## Ca-alloyed SrHfO3 perovskite with 4 Ca on the Sr sublattice per 8 formula units, one quasi-random cell, stress-free, space group Pm, pseudocubic axes a ≤ b ≤ c, single domain at 0 K and fixed strain
r²SCAN+rVV10 with PBEsol's Born charges and ε∞ results
remark: not checked against measurements; the perovskite cell's tilts and polarity may come from its cation order
permittivity between fields of ±1 MV/cm (along a): 32.1
polarization induced by 1 MV/cm (along a): 2.75 μC/cm²
energy density stored at 1 MV/cm (along a): 1.37 J/cm³

## S-substitutional Cl in freestanding ML 1T-ZrS2
rev-vdW-DF2 results
remark: a shallow level, mostly set by the cell's size; depends on the cell's size; such values missed their lab check
transition level above valence band (+1/0): 0.94 eV
transition level below conduction band (+1/0): 0.20 eV
transition level relative to the vacuum level (+1/0): -5.65 eV

## aqueous Si–N bond cleavage by H2O, assisted by H3PO4, in the hydrogen-rich nitride or polysilazane cluster model SiH2(NH2)-NHSiH3, extra explicit waters: 3, etchant: 1 M, mechanism: associative
ωB97M-V/SMD//B3LYP-D4 results
remark: this method missed its lab check
Gibbs energy of the third intermediate relative to the separated reactants (adduct, 25 °C): -22.1 kJ/mol
Gibbs energy of the fourth intermediate relative to the separated reactants (adduct, 25 °C): -27.0 kJ/mol
Gibbs energy of the fifth transition state relative to the separated reactants (Si-O breaks, 25 °C): -9.6 kJ/mol
Gibbs energy of the fifth intermediate relative to the separated reactants (adduct, 25 °C): -36.2 kJ/mol
Gibbs energy of the product complex relative to the separated reactants (25 °C): -42.9 kJ/mol

## In2O3:La (Ia-3, [La] = 9.5×10²⁰ cm⁻³, 3.12% of In sites), periodic supercell, dopant charge state q = 0, site next to 6 O, undoped r2SCAN cell parameters, site point group 2, SOC not included
HSE06 on r²SCAN geometries results
remark: not checked against measurements
computed band gap of the undoped host: 2.587 eV

## clean (111) surface of iridium, Br atom (in Br2Si; bonded to Si) of reacted SiBr4 (split into Br2Si (on Ir) and 2 × Br (on Ir)), surface concentration Γ = 0.98 nm⁻²
r²SCAN+rVV10 results
remark: other products may be lower
bond length Br-Si: 2.21 Å
height above the adsorbate-free surface's top heavy atom: 3.7 Å

## NH2/NH3-terminated GaN(0001) (3:1 ratio, all surface Ga atoms capped), band of the wag of NH2 bonded to Ga (mixed with the torsion of NH3 bonded to Ga; torsion of NH2 bonded to Ga; the 3rd highest in wavenumber of 3 such; 2 modes per cell), computational cell 1.0 nm² in area
r²SCAN+rVV10 results
remark: the slab has an unscreened polarization field
share of the named motion in the band: 38 %

## the gas-phase ligand exchange AlH(CH3)2 + SiH2Cl2 → AlH2(CH3) + SiHCl2CH3
transition-state theory with Eckart tunneling on ωB97M-V//ωB97X-D3(BJ) results
remark: not checked against measurements
log10 of the reaction probability per collision (100 °C, high-pressure limit): -16.2
log10 of the reaction probability per collision (200 °C, high-pressure limit): -14.1
log10 of the reaction probability per collision (300 °C, high-pressure limit): -12.7
log10 of the reaction probability per collision (400 °C, high-pressure limit): -11.7

## non-crystalline Al2O3 with 7.2 surface OH groups per square nanometer, reaction [C3H7O]* + MoO2Cl2 → Cl* + [C3H7O]MoO2Cl at a full inhibitor layer of isopropanol (bound by iPrOH + OH* → C3H7O* + H2O; 3.6 per nm²), 1.11 nm² surface unit cell, gas-phase pressure of 10 Pa
transition-state theory on ωB97M-V//r²SCAN+rVV10 results
remark: not checked against measurements; from a constrained structure, not a true saddle; one patch of a glass that a learned potential made; the constraint may raise the top; the slab has a lower form; the true top may be higher; with estimated vibrations
log10 of the rate constant of the reaction from the adsorbed state in s⁻¹ (400 °C): 9.2

## gaseous Y(NH2)3, name: triamidoyttrium
ωB97M-V without VV10//ωB97X-D3(BJ) results
remark: not checked against measurements
mean static electronic polarizability: 10.6 Å³

## CNH2* on Si-terminated TiSi(210) (cell axes b < c < a)
rev-vdW-DF2 results
net Bader charge on the adsorbate: -1.28 e
work function change on adsorption (one adsorbate per 0.97 nm²): -0.58 eV
highest harmonic wavenumber of the adsorbate: 3425 cm-1

## the reactant complex of the gas-phase protolysis Ir(EtCp)(cod) + HCl → Ir(cod)Cl + EtCpH, singlet; EtCpH: 1-ethylcyclopentadiene, cod: 1,5-cyclooctadiene
PBE0-D3(BJ)//ωB97X-D3(BJ) results
remark: not checked against measurements
enthalpy at 298 K relative to the separated reactants: -33.0 kJ/mol

## orthorhombic PtTiSi [Pnma], r²SCAN geometry, b < a < c setting
LAK + Boltzmann transport with a constant mean free path results
remark: the same calculation in r2SCAN missed its lab check; a component's sign depends on the scattering that is assumed
ordinary weak-field Hall coefficient at 295 K (negative if electron-like) (field along a): 8.88 ×10⁻¹⁰ m³/C
ordinary weak-field Hall coefficient at 295 K (negative if electron-like) (field along b): 91.0 ×10⁻¹⁰ m³/C
ordinary weak-field Hall coefficient at 295 K (negative if electron-like) (field along c): 49.8 ×10⁻¹⁰ m³/C
ordinary weak-field Hall coefficient at 295 K (negative if electron-like) (averaged over directions): 49.9 ×10⁻¹⁰ m³/C